crystal	space group	case	observed	method	remark	result
ordered In0.5Al0.5Sb	P3m1	Sn substituting for Al (Sn_Al), under -1.2% of biaxial strain in the (0001) plane, 1 in 9	-	PET-MAD-S 1.6 (machine-learned potential)	-	substitution energy 0.58 eV
rutile GeO2(001) slab	-	5.8 Å film	-	SevenNet-0+D3(BJ) (machine-learned potential)	-	surface formation energy 1.27 J/m²
AlGa2N2P	P3m1	O substituting for N (O_N) (site 4 of 4), 1 in 12	-	DFT-r2SCAN	-	DOS near E_F (about ±0.4 eV) 0.082 states/eV per atom
VNiSi	F-43m	(110) surface, 7.7 Å film	-	DFT-PBEsol	-	electron affinity (EA) 4.87 eV
InGa2Al3N6	P1	neutral Ga vacancy (site 1 of 2), 24-atom cell, from the pure elements	-	DFT-PBEsol	doubtful: the cell isn't fully relaxed	defect formation enthalpy ΔH_f 7.42 eV
monoclinic HfO2	P21/c	(010) surface, 10.4 Å film	-	DFT-PBE	-	ionization energy 3.59 eV
NbYO4(001) slab	P2/c	5.3 Å film	-	DFT-PBE	doubtful: it includes the strain energy of another functional's geometry	surface formation energy 0.79 J/m²
TaTiCN(11-20) slab	R3m	9.2 Å film	-	DFT-PBEsol	-	workfunction 3.68 eV
GeSi2N4	P21/m	-	-	HSE06@PBE	-	theoretical largest eigenvalue gap in the neighborhood of the Fermi level 5.094 eV; theoretical highest occupied to lowest unoccupied eigenvalue gap 5.094 eV
CoSc3C4(010) slab	Immm	6.4 Å film	-	DFT-PBEsol	-	workfunction 4.12 eV
Cr(111) slab	Im-3m	6.5 Å film	Cr (Im-3m): mean surface energy = 2.3 J/m² (solid at melting point)	DFT-r2SCAN	-	surface formation energy 3.84 J/m²
FeSi-type RuSi	P213	(001) surface, 11.8 Å film	-	DFT-PBEsol	-	workfunction 4.74 eV
Ga2In4PNAs4	C222	-	-	PET-MAD-S 1.6 (machine-learned potential)	-	bulk modulus 69 GPa
ordered W0.75Mo0.25Si2	P2/m	Ge substituting for Si (Ge_Si) (site 4 of 4), 1 in 16	-	r²SCAN+rVV10	doubtful: it includes the strain energy of another functional's geometry	substitution energy 0.78 eV
Ge5Si	R3	neutral Ge vacancy (V_Ge) (site 6 of 6), 24-atom cell	-	rev-vdW-DF2	-	theoretical highest occupied to lowest unoccupied eigenvalue gap 0.000 eV
SnVS4	P2/m	two-dimensional structure, 1 layer	-	DFT (LDA)	-	magnetization M 0.10 μ_B/atom
ordered Ga0.5Al1.5BAs3	P31m	-	-	DFT-PBEsol	-	average volume per atom 19.5 Å³ per atom
TaZrC2(110) slab	P4/mmm	6.9 Å film	-	PET-MAD-S 1.6 (machine-learned potential)	-	surface formation energy 1.69 J/m²
In3GaP4	R3m	Si substituting for Ga, 1 in 4	-	PBEsol+D3	doubtful: it includes the strain energy of another functional's geometry	substitution energy 1.08 eV
ordered Ge0.5Si2.5N4	R-3m	C substituting for N (C_N) (next to 4 Si), 1 in 16	-	DFT-PBEsol	-	theoretical largest eigenvalue gap in the neighborhood of the Fermi level 1.328 eV; theoretical highest occupied to lowest unoccupied eigenvalue gap 0.000 eV
TiPbO3	Pm	Ga substituting for Pb (Ga_Pb), 1 in 6	-	DFT (LDA)	-	maximum local spin moment 0.671 μB
In2Ni3Sb2	C2/m	-	-	DFT-PBE	-	shortest interatomic distance 2.626 angstrom
ordered AlP0.6As0.4(11-20) slab	R3m	5.9 Å film	-	HSE03	-	theoretical band gap E_g 0.81 eV
InGaBi2	P3m1	(11-20) surface, 4.6 Å film	-	DFT-PBEsol	-	mean nearest-neighbour distance 2.746 angstrom; height difference between the highest and lowest nuclei in the film 3.141 angstrom; shortest interatomic distance 2.703 angstrom
delta′-NbN	-	-	-	DFT-PBE	-	DOS near E_F (about ±0.4 eV) 0.210 states/eV per atom
NaLiTaNbS6	R3	-	-	DFT-PBEsol	-	average volume per atom 20.6 Å³ per atom
Sn2TiS3Se3	P3m1	neutral antisite S on the Sn sublattice (S_Sn) (site 1 of 2), 36-atom cell, from the pure elements	-	DFT-PBEsol	doubtful: it includes the strain energy of another functional's geometry	defect formation enthalpy ΔH_f 1.85 eV
Au3Pt	C2/m	-	-	SevenNet-l3i5 (machine-learned potential)	-	average volume per atom 17.4 Å³ per atom
SnPbSb2(11-20) slab	R3m	8.3 Å film	-	DFT-PBE	doubtful	DOS near E_F (about ±0.2 eV) 0.358 states/eV per atom
ordered InTe0.5Se0.25S0.25	Cm	two-dimensional structure, 2 layers	-	DFT-HSE06	-	theoretical minimum direct band gap 1.405 eV
Si2CGe(11-20) slab	R3m	5.0 Å film	-	DFT-PBEsol	doubtful: the cells may differ in a second way, such as a distortion that only some of them made, so their differences needn't come from the stated change	density of states at the Fermi level 0.307 states/eV per atom
Cd3SeTe2(11-20) slab	P3m1	6.9 Å film	-	HSE06@PBE	-	theoretical minimum direct band gap 2.075 eV